Computed values

## LuBa2Cu3O6 [P4/mmm, tetragonal], uniaxial [001] strain of +2.4%
PW91 results
strain-induced change in total energy: 2.624 meV atom⁻¹
uniaxial stress (tension positive): 2.266 GPa